Simulation summary

- S₃Sc₂SeY₂ (No. 6): MACE-MPA-0 (machine-learned potential) mean atomic volume 20.7 Å³/atom
- As₄Ga₄InN (No. 160): GFN1-xTB (tight binding) mean atomic volume 21.6 Å³/atom
- dimagnesium titanate (No. 12): DFT-PBEsol mean atomic volume 11.5 Å³/atom
- NaLiMgSe2 (I-4m2): MACE-MPA-0+D3(BJ) (machine-learned potential) mean atomic volume 22.5 Å³/atom